Computed values

formula & symmetry & case & method & remark & top optical phonon [cm-1] \\
\hline
OsIn3 & P42/mnm & - & PET-OMat-S (machine-learned potential) & without LO-TO splitting & 222 \\
MgMnCo$_{2}$ & P4/mmm & - & PET-OMat-S (machine-learned potential) & without LO-TO splitting & 302 \\
Ba$_{2}$LaAsO$_{6}$ & Fm$\bar{3}$m & - & PET-OMat-S (machine-learned potential) & without LO-TO splitting & 686 \\
Ti$_{3}$Zn$_{2}$Ga & P4/mmm & - & PBEsol & without LO-TO splitting & 264 \\
fluorite-type strontium chloride & Fm$\bar{3}$m & -1.6% [110] uniaxial strain & HSE06+D3 & without LO-TO splitting & 185 \\
Mg3Nb2O8 & C2/m & - & MACE-MPA-0 (machine-learned potential) & without LO-TO splitting & 792 \\
Na2BaSiSe4 & I-42m & - & PBEsol & without LO-TO splitting & 402 \\
MgCd$_{2}$ZnTe$_{4}$ & Amm2 & - & PET-OMat-S (machine-learned potential) & without LO-TO splitting & 246 \\
ZnAl$_{2}$SnO$_{6}$ & P$\bar{3}$m1 & under biaxial strain of +1.6% in the (0001) plane & rev-vdW-DF2 & without LO-TO splitting & 841 \\
PtPdSn$_{4}$ & P4/mmm & - & PBEsol & without LO-TO splitting & 170 \\
AgLaTe$_{2}$ & R$\bar{3}$m & - & r2SCAN & without LO-TO splitting & 126 \\
Cs$_{2}$MgI$_{2}$Cl$_{2}$ & I4/mmm & - & r2SCAN & without LO-TO splitting & 219 \\